First-principles data

crystal  space group  theory  mass density [g/cc]  energy relative to competing phases [meV per atom]  cohesive energy [eV per atom]
Tl15Sr16AuBr32Cl16  Cmm2  r²SCAN+rVV10  4.87  64  3.66